Lu2Si2O7 (C2/m), (110) surface, 10.6 Å film / DFT (PBE) (remark: doubtful: it includes the strain energy of another functional's geometry) / surface energy 0.95 J/m²
monoclinic barium disulfide(010) surface (C2/c), 9.6 Å film / rVV10 (remark: doubtful: it includes the strain energy of another functional's geometry) / surface energy 0.73 J/m²
rhombohedral ScZnInO4(11-20) surface (R3m), 8.6 Å film / DFT (PBE) / surface energy 0.99 J/m²
tetragonal KMgBi(100) surface (P4/nmm), 12.2 Å film / BLYP / surface energy 0.32 J/m²
L10 NiCu(110) surface (P4/mmm), 3.5 Å film / EAM (force field) / surface energy 2.78 J/m²
tetragonal Ca4PSbO(100) surface (I4mm), 4.5 Å film / DFT-LDA / surface energy 0.90 J/m²
Sn2AsI (R-3m), (11-20) surface, 6.4 Å film / DFT (PBE) (remark: doubtful: it includes the strain energy of another functional's geometry) / surface energy 0.31 J/m²
orthorhombic hafnium(IV) oxide(001) surface (Pbca), 10.2 Å film / PET-OMAD-S (machine-learned potential) / surface energy 1.71 J/m²
trigonal TaNbC(11-20) surface (P3m1), 4.7 Å film / rev-vdW-DF2 (remark: doubtful: it includes the strain energy of another functional's geometry) / surface energy 3.52 J/m²
tetragonal La2Sb(100) surface (I4/mmm), 7.0 Å film / PET-OMat-S (machine-learned potential) / surface energy 0.67 J/m²
MgZnO2 (R3m), (11-20) surface, 8.2 Å film / DFT-LDA (remark: doubtful: it includes the strain energy of another functional's geometry) / surface energy 1.36 J/m²
rhombohedral ZnSiSb2(11-20) surface (R3m), 6.4 Å film / PET-OMat-S (machine-learned potential) / surface energy 0.34 J/m²
corundum V2O3 (R-3c), (0001) surface, 7.1 Å film / DFT (PBEsol) (remark: doubtful) / surface energy 1.76 J/m²
orthorhombic tridymite (silicon(IV) oxide) (C2221), (110)-oriented surface, 4.4 Å film / PET-OMat-S (machine-learned potential) / surface energy 0.54 J/m²; vs experiment: SiO2 (amorphous): mean surface energy = 0.259 J/m² (296 K, surface in air, HF solution calorimetry)
hexagonal lanthanum trichloride(0001) surface (P63/m), 6.6 Å film / DFT (PBE) / surface energy 0.34 J/m²
rhombohedral ordered In0.5Ga0.5P0.5As0.5(11-20) surface (R3m), 12.4 Å film / PBEsol+D3(BJ) (remark: doubtful: it includes the strain energy of another functional's geometry) / surface energy 0.94 J/m²
orthorhombic CuAlH4(100) surface (Cmmm), 8.8 Å film / DFT (PBE) / surface energy 0.90 J/m²
tetragonal NbWCr2N2(100) surface (P4/nmm), 6.0 Å film / DFT (r2SCAN) (remark: doubtful: it includes the strain energy of another functional's geometry) / surface energy 3.16 J/m²
tetragonal LaSi2NbO8(100) surface (I-4m2), 6.9 Å film / SevenNet-0 (machine-learned potential) / surface energy 0.38 J/m²
orthorhombic Zr2TiC3(001) surface (Immm), 4.9 Å film / PET-OMat-S (machine-learned potential) / surface energy 3.04 J/m²
rhombohedral CoFe(11-20) surface (R-3m), 5.1 Å film / DFT (PBE) / surface energy 2.36 J/m²
CoPtGeSi (Pmc21), (010) surface, 6.0 Å film / DFT (r2SCAN) (remark: doubtful: it includes the strain energy of another functional's geometry) / surface energy 1.93 J/m²
LuAl3 (P63/mmc), (0001) surface, 4.6 Å film / BLYP (remark: doubtful: it includes the strain energy of another functional's geometry) / surface energy 0.79 J/m²
tetragonal ordered PbTe0.5S0.5(110) surface (P4/mmm), 12.6 Å film / PET-OMat-S (machine-learned potential) / surface energy 0.03 J/m²
M'-yttrium orthotantalate(010) surface (P2/c), 16.3 Å film / DFT (PBEsol) / surface energy 0.74 J/m²
rhombohedral BiSb3(11-20) surface (R3m), 8.8 Å film / PBE+D3 (remark: doubtful: it includes the strain energy of another functional's geometry) / surface energy 0.54 J/m²
trigonal PbCa2F6(10-10) surface (P-3m1), 13.7 Å film / PBEsol+D3(BJ) (remark: doubtful: it includes the strain energy of another functional's geometry) / surface energy 0.96 J/m²
Li5Mg (P-62m), (10-10) surface, 13.7 Å film / DFT (PBEsol) / surface energy 0.56 J/m²
tetragonal sodium zinc antimonide(100) surface (P4/nmm), 11.0 Å film / LDA (VWN) (remark: doubtful: it includes the strain energy of another functional's geometry) / surface energy 0.48 J/m²
ZnGePAs (R3m), (11-20) surface, 7.8 Å film / DFT (PBEsol) / surface energy 0.70 J/m²
monoclinic AlBNAs(010) surface (Cm), 6.6 Å film / DFT (PBEsol) / surface energy 1.00 J/m²
orthorhombic Pd2Pt4Ge3(010) surface (Amm2), 17.4 Å film / AM05 (remark: doubtful: it includes the strain energy of another functional's geometry) / surface energy 1.67 J/m²